| Compound | Symmetry | Case | Theory | Remark | Result |
|---|---|---|---|---|---|
| LuGa2 | No. 191 | - | GGA-PBEsol | - | cell volume per atom 18.4 Å³/atom |
| SnGeSTe | Pm | +1.5% uniaxial strain along [010] | r²SCAN+rVV10 | - | hole effective mass (harmonic mean over directions) 0.248 m_0; E_strain 0.938 meV atom⁻¹; tension-positive uniaxial stress 0.801 GPa |
| Mg3P2O8 | No. 64 | under biaxial strain of +2% in the (001) plane | r²SCAN | - | calculated energy band gap 5.78 eV |
| NbZrInAl | P4mm | - | MVS | doubtful | mean Fermi speed 4.162 10⁵ m/s |
| BaO4 | No. 10 | - | rev-vdW-DF2 | doubtful: the cell isn't fully relaxed | reflectance at 589 nm 4.995 %; index of refraction at 589 nm 0.637; extinction coefficient at 589 nm 0.052; index of refraction at 193 nm 1.638; extinction coefficient at 193 nm 0.549 |
| CsGeTaS5 | P-1 | +3.6% biaxial strain in the (001) plane | r²SCAN | - | cell volume per atom 28.7 Å³/atom |
| ordered NdIn0.5Ga0.5 | No. 123 | in the La2InGa lattice | r²SCAN | doubtful | density of states within about 0.2 eV of the Fermi energy 3.055 states/eV per atom; mean Fermi speed 1.047 10⁵ m/s |
| ordered GaSn0.5Ge0.5SbTe4 | No. 6 | - | vdW-DF2 | doubtful: it includes the strain energy of another functional's geometry | formation energy per atom -0.04 eV per atom |